Calculated properties

P_In near the Al2O3/In-terminated InP(001) interface, 0.9 Å into the InP from interface 1, the upper cation-terminated (001) face of InP against Al2O3, at a site bonded to 3 O + 2 P by TASK (remark: one site in one model; a charge may be bound only by the small cell; the same calculation in HSE06 missed its lab check) -> -1/-2 CTL relative to the InP VBM 1.37 eV
P_In near the HfO2/In-terminated InP(001) interface, 3.6 Å into the InP from interface 1, the upper cation-terminated (001) face of InP against HfO2, at a site bonded to 4 P by hybrid DFT (HSE06) (remark: one site in one model; includes a wider rearrangement of the stack; its depth differs with its charge; this method missed its lab check) -> +2/0 CTL relative to the InP VBM 1.14 eV, CTL (+2/0) depth below the InP CBM 0.19 eV, defect level (+2/0) above E_V of a-HfO2 2.91 eV, (+2/0) charge transition level below the CBM of amorphous HfO2 2.64 eV